Simulation summary

[LAK on r2SCAN geometries] F-43m InP containing 6.1×10²⁰ cm⁻³ of Ti_In defects (3.12% of In sites), neutral dopant superlattice, lattice fixed at the undoped r2SCAN+rVV10 value, -42m site, without SOC (remark: not checked against measurements; another form is close in energy, and other methods may prefer it): calculated mean energy of the lowest majority-channel dopant-induced gap band relative to the valence-band maximum = 0.80 eV, calculated lower edge of the lowest majority-spin in-gap impurity band relative to the VBM = 0.77 eV, calculated top of the lowest impurity band in the majority-spin channel in the band gap, measured from the valence band maximum = 0.84 eV, electron filling of the lowest-lying majority-spin impurity band within the bandgap = 100 %, Ti character of the lowest majority spin in-gap impurity band = 78 %, percentage of the lowest majority-spin in-gap impurity band on the neighbors of Ti = 5 %